Calculated properties

## Ag2 Cs2 Te4 Zr1 [C222]
HSE06 results
net magnetic moment μ: 0.00 μ_B/atom

## Zr2Te3 [C2/m]
r²SCAN+rVV10 results
equilibrium crystal shape (ECS) elongation: 1.14
flatness of the minimum-surface-energy crystal shape: 1.04
Wulff area ratio A_{hkl}/A_total for the dominant form: 24 %
Wulff-averaged surface energy: 0.57 J m-2
ΔEf (5 nm particle): -0.900 eV atom⁻¹
sphericity Ψ of the equilibrium particle shape: 0.89

## B4 Ti3(001) [Immm]
r²SCAN results
remark: on (001), next to Ti
CH4 dissociated-state energy with the fragments next to each other (r2SCAN meta-GGA): -1.14 eV

## C4 Ga4 Ge1 [P63mc]
r²SCAN results
formation energy per atom: 0.46 eV atom⁻¹

## V7Ge [Pm-3], (201) surface
r²SCAN results
surface energy σ: 2.78 J m-2

## Ge2 Mn1 Se4 [Cc]
r²SCAN results
net magnetic moment μ: 0.00 μ_B/atom

## As1 S1 Sc2 [R-3m], oxygen in an interstitial position (O_i)
r²SCAN results
binding energy (BE) of one additional O atom: 3.20 eV
lattice volume expansion due to a single oxygen interstitial: 13.2 Å^3
change in total magnetic moment of the cell on adding one O atom: 0.00 μ_B

## B4 Fe3 [Immm], spin polarization neglected
r²SCAN results
formation energy per atom: -0.01 eV atom⁻¹

## Sn2O3 [R-3], Te on Sn's site
the study of a defect in HSE06 (with r²SCAN+rVV10's lattice and size correction) results
HSE06 donor charge transition level below the conduction band minimum: 2.36 eV
HSE06 acceptor ionisation energy of the defect, measured from the top of the valence band: 1.64 eV
HSE06 depth of the defect's deepest level from the nearer band edge: 1.60 eV

## Cd1 Lu2 S4 [Fd-3m]
r²SCAN+rVV10 results
shear elastic modulus: 25 GPa
modulus of elasticity in tension: 68 GPa

## S2 Si1(001) [P42/nmc]
HSE06, as a correction to r²SCAN+rVV10 results
HSE06 ionization potential: 6.23 eV
electron affinity χ calculated with HSE06: 3.72 eV

## Mo1 Zn5 [Cmmm]
r²SCAN results
mean atomic volume: 14.0 Å³ per atom

## In7GaSb8 [F-43m]
HSE06+D3 results
formation energy per atom: -0.12 eV atom⁻¹

## Laves phase Ti2Ni3Si(0001)
r²SCAN results
surface energy σ: 2.13 J m-2

## Sr3Co2O6 [R-3c], (01-12) surface
r²SCAN results
remark: may be polar
surface energy σ: 0.97 J m-2

## Co1 Ta1 Te2 [P21/c]
r²SCAN+rVV10 results
ρ: 9.01 g/cm³
energy relative to competing phases: 83 meV atom⁻¹
cohesion energy: 4.89 eV atom⁻¹
D(EF): 0.22 per eV per atom